Formula; System; Functional; Remark; Molecular adsorption energy (negative if bound) [eV]
model SiOCH: methylated a-SiO2, 2.8 Si-CH3 nm⁻², 1.4 OH nm⁻²; tetrakis(dimethylamido)molybdenum adsorbed, surface cell area 1.45 nm²; HSE06-D3(BJ)//r2SCAN+rVV10; "not checked against measurements; one patch of a glass that a learned potential made; the slab may have a lower form"; -1.02